RPBE on rescaled rev-vdW-DF2 geometries run on migration of the O atom deeper into Mo3Si at its Si-terminated (110) surface, 1.5 O atoms/nm², from the lowest-energy site within 2.15 Å below the surface to the lowest-energy site at a depth of 2.15–4.3 Å (remark: not checked against measurements; not the effective barrier, as the route passes a lower minimum that would trap the atom) finished: energy of the saddle point relative to the starting site (without zero-point energy) = 0.67 eV
RPBE on rescaled rev-vdW-DF2 geometries run on migration of the O atom deeper into NbSi2 at its Si-terminated (10-12) surface, 4.9 oxygen adatoms per square nanometer (5 per cell), all left on the surface but the most weakly bound, which moves from its best buried site no deeper than 2.15 Å to its best site 2.15 to 4.3 Å deep (remark: not checked against measurements; not the effective barrier, as the route passes a lower minimum that would trap the atom) finished: energy of the saddle point relative to the starting site (without zero-point energy) = 2.26 eV